[r2SCAN with HSE06 band edges] CoSi₂ on top of β-Ga₂O₃(100) (remark: this method failed its lab check): electron barrier = 0.54 eV, hole barrier = 3.64 eV
[r2SCAN+rVV10 with HSE06 band edges] Pt(111) on an AlF₃(01−12) (rhombohedral trifluoride structure) substrate: electron barrier = 2.60 eV
[r2SCAN with HSE06 band edges] NbIr on top of α-Ga₂O₃(0001) (remark: this method failed its lab check): electron barrier = 0.31 eV, hole barrier = 4.31 eV
[r2SCAN with HSE06 band edges] MoP on H-terminated diamond(001) (remark: this method failed its lab check): electron barrier = 4.88 eV, hole barrier = 0.42 eV
[r2SCAN with HSE06 band edges] ScB₁₂ on top of Ge(111) (remark: this method failed its lab check): electron barrier = 0.23 eV, hole barrier = 0.42 eV
[r2SCAN with HSE06 band edges] PdBi2 on Si(111) (remark: this method failed its lab check): electron barrier = 0.64 eV, hole barrier = 0.48 eV
[r2SCAN with HSE06 band edges] CaAg on top of GaN(0001) (remark: this method failed its lab check): electron barrier = 0.98 eV, hole barrier = 2.18 eV
[r2SCAN with HSE06 band edges] Eu on top of In₂AsP(001) (remark: this method failed a lab check: a barrier's change between two contacts on one III–V crystal; this method failed a lab check: a barrier's change between two nitrides or other such compounds on Si or Ge): electron barrier = -0.66 eV, hole barrier = 1.41 eV
[r2SCAN+rVV10 with HSE06 band edges] monolayer h-BN on In(101): electron barrier = 2.513 eV, hole barrier = 3.108 eV
[r2SCAN with HSE06 band edges] Mg2La on AlGaN2(000-1) (remark: this method failed its lab check): electron barrier = 2.22 eV, hole barrier = 1.97 eV
[r2SCAN+rVV10 with HSE06 band edges] ThRh₃(111) on a Mg₂Ge(111) substrate (remark: this method failed a lab check: a barrier's change between two metals on one substrate): electron barrier = -0.01 eV, hole barrier = 0.43 eV
[r2SCAN+rVV10 with HSE06 band edges] Pd₅B₂(100) on a KErS₂(10-14) substrate (remark: this method failed a lab check: a barrier's change between two metals on one substrate; 4f levels left out): electron barrier = 1.09 eV, hole barrier = 2.11 eV
[r2SCAN with HSE06 band edges] TiIr3 on 3C-SiC(110) (remark: this method failed its lab check): electron barrier = 0.63 eV, hole barrier = 1.59 eV
[r2SCAN with HSE06 band edges] Mg on top of 3C-SiC(001) (remark: this method failed its lab check): electron barrier = 0.49 eV, hole barrier = 1.73 eV; vs experiment: Mg on SiC (6H): Schottky barrier for electrons 0.33 eV (n-type, C-face, I-V)
[r2SCAN+rVV10 with HSE06 band edges] CrB(010) on a NdScO₃(101) substrate (remark: this method failed a lab check: a barrier's change between two metals on one substrate; 4f levels left out): electron barrier = 2.96 eV, hole barrier = 3.16 eV
[r2SCAN+rVV10 with HSE06 band edges] Pb(100) on an AlGa₃N₄(010) [wurtzite (11-20)] substrate (remark: this method failed a lab check: a barrier's change between two metals on one substrate): electron barrier = 1.58 eV, hole barrier = 2.15 eV